| Compound | Case | Method | Remark | Result |
|---|---|---|---|---|
| gaseous Si(O)Me | name: methyloxosilicon | G0W0@ωB97X-D3(BJ)//ωB97X-D3(BJ) | not checked against measurements | E$_{B}$ of occupied level 7 (numbered from the HOMO, degenerate levels grouped) 15.3 eV; E$_{B}$ of occupied level 8 (numbered from the HOMO, degenerate levels grouped) 15.5 eV; E$_{B}$ of occupied level 9 (numbered from the HOMO, degenerate levels grouped) 15.8 eV; E$_{B}$ of occupied level 10 (numbered from the HOMO, degenerate levels grouped) 23.6 eV; E$_{B}$ of occupied level 11 (numbered from the HOMO, degenerate levels grouped) 28.4 eV |
| Si | S$_{Si}$–S$_{Si}$ complex, q = +1, S = 1/2, approximately D$_{3d}$ symmetry | r2SCAN on HSE06 geometries | probably depends on the cell's size; sensitive to the k-mesh | summed spin population Σρ(S) 0.04 electrons; summed spin population Σρ(Si) 0.96 electrons |
| aqueous oxidation of the Si-Sb bond of SiH2(OH)-SbH2 (a cluster model of antimony-doped silicon) by ClO⁻ | 3 further explicit waters, etchant at 1 mol/L, a second alternative to the lowest path found, multistep oxidation | r2SCAN-D4/SMD//B3LYP-D4 | this method missed its lab check; only the oxidant's O transfer was searched, and its Cl transfer may be much faster | Δ‡G at 25 °C (greatest increase from the reactants or any preceding local minimum) 39.0 kJ/mol |
| GaAs | As$_{Ga}$–Te$_{As}$ complex, charge 0, spin 1/2, about C3v symmetry, nucleus: Ga with 4 As at 2.45 to 2.46 Å, 3.18 Å from the atom with the most spin, mean of 3 alike | DFT-HSE06 | rough, as it's sensitive to the k-mesh; the isotropic part lacks core polarization | ⁶⁹Ga isotropic hyperfine coupling -13.6 MHz; ⁶⁹Ga anisotropic hyperfine parameter b (A∥ = a + 2b) -1.48 MHz |